monoclinic CdSb₄O₉ (#13)
functional: r²SCAN
density: 6.46 g/cm³
energy above competing phases: 101 meV/atom
cohesive energy: 4.03 eV/atom

cubic La₃HfPd₁₂ (#229)
functional: r²SCAN
density: 10.91 g/cm³
energy above competing phases: 8 meV/atom
cohesive energy: 5.04 eV/atom
states at Fermi level: 0.21 per eV per atom

triclinic Hf₃ZrO₈ (#1)
functional: r2SCAN, of the electrons alone, at long wavelengths
birefringence: 0.087
refractive index: 2.149

AgIn3As2S2 (P-4m2)
functional: TASK
theoretical excess of the least direct gap over the band gap in TASK: 0.00 eV

rhombohedral Nb₅Al₂C₃ (#166)
functional: r²SCAN
resistivity at 300 K of a square wire 8 nm wide in r2SCAN, with any correction for spin-orbit coupling: 33.8 μΩ cm
Drude lifetime of the electrons at 300 K in r2SCAN, with any correction for spin-orbit coupling: 15.1 fs
phonon-limited resistivity at 77 K by Ziman's formula in r2SCAN, with any correction for spin-orbit coupling: 2.74 μΩ cm
plasma energy in r2SCAN, with any correction for spin-orbit coupling: 3.33 eV
rise of the phonon-limited resistivity with temperature at 300 K in r2SCAN, with any correction for spin-orbit coupling: 0.438 % per K
ratio of the highest to the lowest resistivity by direction in r2SCAN, with any correction for spin-orbit coupling: 9.08

orthorhombic Cs₂Te₂ (#55)
functional: r²SCAN
net moment: 0.00 μB per atom

grossite monocalcium dialuminate, temperature: 300, mass of: Ca, mass: 160.0
functional: Boltzmann equation in the hybrid HSE06, with Ca's mass set to 160
mean lattice thermal conductivity at 300 K by the Boltzmann equation in HSE06, with one element's mass changed: 6.91 W/(m K)
lattice thermal conductivity in its best direction at 300 K by the Boltzmann equation in HSE06, with one element's mass changed: 9.02 W/(m K)
lattice thermal conductivity in its worst direction at 300 K by the Boltzmann equation in HSE06, with one element's mass changed: 5.83 W/(m K)
ratio of the best direction's lattice thermal conductivity to the worst's at 300 K by the Boltzmann equation in HSE06, with one element's mass changed: 1.55
mean lattice thermal conductivity with one isotope of each element at 300 K by the Boltzmann equation in HSE06, with one element's mass changed: 6.98 W/(m K)
mean width of the phonons, as a share of their frequency, at 300 K by the Boltzmann equation in HSE06, with one element's mass changed: 1.21 %

hexagonal Hf₅Bi₄ (#193)
functional: r2SCAN, intrinsic part, bands filled at 300 K
spin Hall conductivity in r2SCAN: -897 ħ/e S/cm
spin Hall conductivity in r2SCAN with the spin along its own flow: 103 ħ/e S/cm

rhombohedral Mg₄TeS₃ (#160)
functional: DD-r2SCANH with spin-orbit coupling
excess of the least direct gap over the band gap by DD-r2SCANH: 0.00 eV

tetragonal PaP₂ (protactinium diphosphide) (#129)
functional: r2SCAN+rVV10
density: 8.36 g/cm³
energy above competing phases: -108 meV/atom
cohesive energy: 5.82 eV/atom
states at Fermi level: 0.54 per eV per atom

SrMg3SiN4 (I41/a)
functional: r²SCAN
lattice thermal conductivity in its best direction at 300 K by the Boltzmann equation in r2SCAN: 3.55 W/(m K)

monoclinic Gd₂HgO₄ (#12)
functional: r²SCAN
remark: the magnetic order is undecided
largest atomic moment: 6.85 μB
magnetisation: 0.00 T
lead of parallel spins over the best other order: -3 meV per magnetic atom

hexagonal ScGaO₃ (#185)
functional: r²SCAN
bulk modulus: 198 GPa

monoclinic TaNbO₄ (#12)
functional: HSE06 with spin-orbit coupling
inversion energy by HSE06 (negative if inverted): 1.14 eV
band gap by HSE06 with spin-orbit coupling: 0.83 eV
topological band gap by HSE06: 0.00 eV

orthorhombic TiGeO₄ (#65)
functional: r²SCAN
highest vibration at Γ, without the longitudinal shift: 826 cm⁻¹
strongest Raman line between 120 and 400 cm⁻¹: 155 cm⁻¹
scattering efficiency of the strongest Raman line between 120 and 400 cm⁻¹: 17.6 10⁻⁹ per cm and steradian
share of the strongest Raman line between 120 and 400 cm⁻¹ in the spectrum's area: 2 %
scattering efficiency of all the Raman lines between 120 and 400 cm⁻¹, longitudinal ones aside: 17.6 10⁻⁹ per cm and steradian

pyrochlore yttrium iridate
functional: r²SCAN
energy of formation: -2.30 eV per atom